DFT results

Within ωB97M-V/SMD//B3LYP-D4 with no outer waters, [Mn(CH<sub>2</sub>N<sub>5</sub>)(H<sub>2</sub>O)<sub>5</sub>]+ (solvent: water) (octahedral, sextet, ligand bound by 1 ring N; ligand, in any protonation state: 5-aminotetrazolate) is found to have a Mn IAO atomic charge of 1.46 e, an intrinsic atomic orbital charge on the 5-aminotetrazolate ligand of -0.78 e, a mean IAO charge of the aqua ligands of 0.06 e, an intrinsic atomic orbital (IAO) charge of the most positive hydrogen of 0.436 e and an electron spin population at the manganese centre of 4.80.
Within ωB97M-V/SMD//B3LYP-D4 with no outer waters, the aqueous species Mn(OH)<sub>3</sub>(H<sub>2</sub>O)⁻ (distorted tetrahedral, sextet) is found to have a Mn IAO atomic charge of 1.38 e, a mean q<sub>IAO</sub> per OH ligand of -0.81 e, a sum of IAO atomic charges over the coordinated water molecule of 0.06 e, an intrinsic atomic orbital (IAO) charge of the most positive hydrogen of 0.427 e and an electron spin population at the manganese centre of 4.75.
Within ωB97M-V/SMD//B3LYP-D4 with no outer waters, aqueous [Mn(NH3)(OH)(H2O)4]⁺ (octahedral, sextet) is found to have a Mn IAO atomic charge of 1.43 e, an intrinsic atomic orbital charge on the ammonia ligand of 0.11 e, a net IAO charge on coordinated hydroxide of -0.81 e, a mean IAO charge of the aqua ligands of 0.07 e, an intrinsic atomic orbital (IAO) charge of the most positive hydrogen of 0.428 e and an electron spin population at the manganese centre of 4.79.
Within ωB97M-V/SMD//B3LYP-D4 with no outer waters, aqueous [MnO3(OH)]⁻ (tetrahedral, doublet) is found to have a Mn IAO atomic charge of 1.53 e, an avg. O(oxo) IAO charge of -0.70 e, a net IAO charge on coordinated hydroxide of -0.43 e, an intrinsic atomic orbital (IAO) charge of the most positive hydrogen of 0.410 e and an electron spin population at the manganese centre of 0.87.